formula & symmetry & case & theory & remark & surface energy [J/m²] \\
\hline
Ag2BaBSe4 & #121 & (100) slab, 17.0 Å thick film & DFT-PBEsol & - & 0.42 \\
BaMg2Ag4Zn & R-3m & (11-20) surface, 9.2 Å film & DFT-HSE06 & doubtful: it includes the strain energy of another functional's geometry & 0.65 \\
ZnRhRuTi & #99 & (110) slab, 8.6 Å thick film & DFT-r2SCAN & - & 2.24 \\
Pt4CoFe5 & #47 & (110) slab, 6.5 Å thick film & DFT-HSE06 & doubtful: it includes the strain energy of another functional's geometry & 1.80 \\
Hf3Ba2O8 & #12 & (110) slab, 17.1 Å thick film & SevenNet-0 (machine-learned potential) & - & 0.75 \\
ScAu5 & C2/m & (010) surface, 6.1 Å film & MS1 & doubtful: it includes the strain energy of another functional's geometry & 1.23 \\
In2HgCu2S5 & #8 & (010) slab, 3.9 Å thick film & HISS & doubtful: it includes the strain energy of another functional's geometry & 0.36 \\
PdRh2 & #164 & (0001) slab, 19.8 Å thick film & HISS+SOC & doubtful: it includes the strain energy of another functional's geometry & 2.46 \\
In2O3 & #60 & (010) slab, 5.5 Å thick film & DFT-PBEsol & - & 1.35 \\
VHf2C3 & #164 & (10-10) slab, 5.5 Å thick film & DFT-PBEsol & - & 3.32 \\
Zn3CuHf4 & #123 & (110) slab, 4.6 Å thick film & PET-OMAD-S (machine-learned potential) & - & 1.91 \\
CaMgGa2 & Fm-3m & (110) surface, 4.9 Å film & DFT (LDA) & doubtful: it includes the strain energy of another functional's geometry & 0.87 \\
ZnAgPO4 & #82 & (100) slab, 7.7 Å thick film & PBEsol+U & doubtful: it includes the strain energy of another functional's geometry & 0.57 \\
Pb2K2AsSb & #156 & (11-20) slab, 6.6 Å thick film & DFT (LDA) & doubtful: it includes the strain energy of another functional's geometry & 0.41 \\
Pb4Cd2Se5Te & P-3m1 & (10-10) surface, 7.4 Å film & DFT-HSE06 & - & 0.34 \\
Ti3Ru2 & P4/mmm & (101) surface, 11.9 Å film & rMS-RPBEl & doubtful: it includes the strain energy of another functional's geometry & 2.82 \\